Computed values

NaCuCo2O4 [P-3m1] by r2SCAN+U -> ρ_calc 5.82 g/cm^3, decomposition energy (negative if stable) 1 meV per atom
LuB2C2 [P4/mbm] by DFT (r2SCAN) -> ρ_calc 7.57 g/cm^3, decomposition energy (negative if stable) 30 meV per atom, atomisation energy per atom 6.87 eV/atom, density of states at the Fermi level 0.15 per eV per atom
layered LiCoO2 [R-3m] by r2SCAN+U -> ρ_calc 5.10 g/cm^3, decomposition energy (negative if stable) -58 meV per atom; vs measured: density 5.1 g/cm³ (α-NaFeO2 type, theoretical (X-ray) density)
GaB2F7 [P1] by r2SCAN+D4 -> ρ_calc 2.68 g/cm^3
LuCrF6 [R-3] by r2SCAN+U -> ρ_calc 6.81 g/cm^3, decomposition energy (negative if stable) 219 meV per atom
Ba3MgTe2F4 [I-4m2] by DFT (r2SCAN) -> ρ_calc 4.94 g/cm^3, decomposition energy (negative if stable) 109 meV per atom, atomisation energy per atom 4.74 eV/atom
KIBr2 [P4/mmm] by r2SCAN+rVV10 -> ρ_calc 3.46 g/cm^3, decomposition energy (negative if stable) 61 meV per atom, atomisation energy per atom 2.33 eV/atom
Sr2BiTaO6 [P21] by DFT (r2SCAN) -> ρ_calc 7.35 g/cm^3, decomposition energy (negative if stable) 51 meV per atom, atomisation energy per atom 5.84 eV/atom
CsFeO2 [I-42d] by DFT (r2SCAN) -> ρ_calc 4.99 g/cm^3, decomposition energy (negative if stable) -126 meV per atom, atomisation energy per atom 4.54 eV/atom
Li2Se2O5 [C2] by DFT (r2SCAN) -> ρ_calc 3.10 g/cm^3, decomposition energy (negative if stable) 26 meV per atom, atomisation energy per atom 3.84 eV/atom
Li3Cu [P63/mmc] by DFT (r2SCAN) -> ρ_calc 2.29 g/cm^3, decomposition energy (negative if stable) 83 meV per atom, atomisation energy per atom 2.09 eV/atom, density of states at the Fermi level 0.35 per eV per atom
LaPt5 [P6/mmm] by DFT (r2SCAN) -> ρ_calc 16.52 g/cm^3, decomposition energy (negative if stable) -109 meV per atom, atomisation energy per atom 6.22 eV/atom, density of states at the Fermi level 0.65 per eV per atom
SmTm [Fd-3m] by DFT (r2SCAN) -> ρ_calc 8.37 g/cm^3, density of states at the Fermi level 1.43 per eV per atom
TaVO5 [P4/n] by DFT (r2SCAN) -> ρ_calc 5.70 g/cm^3, atomisation energy per atom 6.64 eV/atom
YRh3Zn2 [P6/mmm] by DFT (r2SCAN) -> ρ_calc 8.84 g/cm^3, decomposition energy (negative if stable) 74 meV per atom, atomisation energy per atom 4.43 eV/atom, density of states at the Fermi level 0.58 per eV per atom
LiYC [Cmcm] by DFT (r2SCAN) -> ρ_calc 4.08 g/cm^3, density of states at the Fermi level 0.087 per eV per atom
Tc2OsC [P-3m1] by DFT (r2SCAN) -> ρ_calc 13.83 g/cm^3, decomposition energy (negative if stable) 22 meV per atom, atomisation energy per atom 7.12 eV/atom, density of states at the Fermi level 0.43 per eV per atom
thallous formate [Cmcm] by DFT (r2SCAN) -> ρ_calc 4.33 g/cm^3, atomisation energy per atom 4.40 eV/atom
Li5La3 [P4/mmm] by DFT (r2SCAN) -> ρ_calc 3.46 g/cm^3, decomposition energy (negative if stable) 23 meV per atom, atomisation energy per atom 2.44 eV/atom, density of states at the Fermi level 0.77 per eV per atom
dilead trioxide [R3c] by DFT (r2SCAN) -> ρ_calc 10.01 g/cm^3, atomisation energy per atom 3.89 eV/atom; vs measured: Pb2O3 (monoclinic, P21/c): density 10.05 g/cm³
niccolite (nickel monoarsenide) by DFT (r2SCAN) -> ρ_calc 7.88 g/cm^3; vs measured: density 7.57 g/cm³ (hexagonal)
211 MAX phase Zr2AlC by DFT (r2SCAN) -> ρ_calc 5.29 g/cm^3, decomposition energy (negative if stable) 47 meV per atom, atomisation energy per atom 6.39 eV/atom, density of states at the Fermi level 0.29 per eV per atom; vs measured: density 5.3 g/cm³ (theoretical density from lattice parameters)
CaTl3 [Pm-3m] by DFT (r2SCAN) -> ρ_calc 9.66 g/cm^3, decomposition energy (negative if stable) -7 meV per atom, atomisation energy per atom 2.37 eV/atom, density of states at the Fermi level 0.48 per eV per atom
Hg2SnCl6 [R3m] by DFT (r2SCAN) -> ρ_calc 4.39 g/cm^3, decomposition energy (negative if stable) 48 meV per atom, atomisation energy per atom 2.22 eV/atom